cubic Nb3Sn(100)/orthorhombic Bi2MoO6(100) stack; r²SCAN+rVV10; shortest interatomic distance across the interface 1.94 angstrom; interface dipole barrier -1.09 eV
cubic ZrOS(110)/monoclinic ZrMo2O8(001) stack; r²SCAN+rVV10; work of separation 0.82 J m⁻²; shortest interatomic distance across the interface 2.12 angstrom; interface dipole barrier 0.49 eV
rhombohedral B6O(10-11)/cubic GeTe(100) stack; r²SCAN+rVV10; work of separation 2.16 J m⁻²; shortest interatomic distance across the interface 1.97 angstrom; interface dipole barrier 1.19 eV
FeSn on ZnO(0001); r²SCAN with HSE06 band edges (remark: this method failed its lab check); n-type Schottky barrier -0.45 eV; p-type Schottky barrier 2.95 eV
P63/mmc Hf2S(0001) on Ia-3 Y2O3(110); r²SCAN+rVV10; shortest interatomic distance across the interface 2.03 angstrom; interface dipole barrier 3.16 eV
3C-SiC covered by a-AlN; r²SCAN with hybrid band edges (remark: a learned potential made the glass; this method failed its lab check); ΔEc (barrier for electrons) 1.843 eV; ΔEv (barrier for holes) -0.426 eV [experiment: the interface of AlN with SiC: valence band offset = 1.4 eV (in size, (0001) face); the interface of SiC with AlN: conduction band offset = 1.7 eV (AlN's edge is the higher, SiC is the 4H polytype)]
film of cubic LaCd(100) on tetragonal NbBO4(110); r²SCAN+rVV10 with HSE06 band edges (remark: this method failed a lab check: a barrier's change between two metals on one substrate); n-type Schottky barrier 0.44 eV; p-type Schottky barrier 3.86 eV
cubic RuAl(110)/orthorhombic MoO3(100) stack; r²SCAN+rVV10 (remark: this method failed a lab check: work of separation); work of separation 1.39 J m⁻²
a-HfO2 with a V3Be metal gate; DFT-r2SCAN (remark: a learned potential made the glass; this method failed a lab check: effective work function on HfO₂); metal gate effective work function 3.810 eV
I-42d CdSnP2(100) on P-4m2 AlInP2(001) [zincblende (100)], fit 4; r²SCAN+rVV10 with dielectric-dependent hybrid r²SCAN band edges (remark: not checked against measurements); band offset VBM(CdSnP2) − VBM(AlInP2) 0.32 eV; band offset CBM(CdSnP2) − CBM(AlInP2) -0.76 eV
film of cubic PrMg2(111) on cubic Cu2O(111); r²SCAN+rVV10 with HSE06 band edges (remark: this method failed a lab check: a barrier's change between two metals on one substrate; 4f levels left out); n-type Schottky barrier 0.33 eV; p-type Schottky barrier 1.62 eV
interface of La0.5Bi0.5Al0.75Sc0.25O3 with NaTa0.75Nb0.25O3, (001) orientation, at the in-plane lattice constant of NaTa0.75Nb0.25O3; a dielectric-dependent hybrid + SOC; band offset VBM(La0.5Bi0.5Al0.75Sc0.25O3) − VBM(NaTa0.75Nb0.25O3) 0.451 eV; calculated band gap of La0.5Bi0.5Al0.75Sc0.25O3 4.163 eV; calculated band gap of NaTa0.75Nb0.25O3 4.138 eV